Computed values

According to dielectric-dependent PBE0, a-Y$_{0.6}$Ge$_{0.4}$O$_{1.7}$/4H-SiC (remark: a learned potential made the glass) has a computed band gap of the dielectric of 5.76 eV. According to dielectric-dependent PBE0, a-ErScO$_{3}$/4H-SiC (remark: a learned potential made the glass; 4f levels left out) has a computed band gap of the dielectric of 5.67 eV.